Computed values

When the (100) surface plane of FePdTeO6 (P42nm, no. 102) (terminated by O over 2 O, from the bulk band edges) is calculated with HSE06, the ionization energy is 7.81 eV.